Simulation summary

formula & space group & functional & shear modulus [GPa] & Young's modulus [GPa] & Poisson ratio & density [g/cm³] & hydrostatic bulk modulus [GPa] & universal anisotropy index & experiment \\
\hline
AuCl2 & P-1 & r²SCAN+rVV10 & 5.1 & 14.2 & 0.38 & 6.00 & 18.0 & 5.9 & AuCl2 (phase not stated): density = 5.1 g/cm³ (288 to 298 K) \\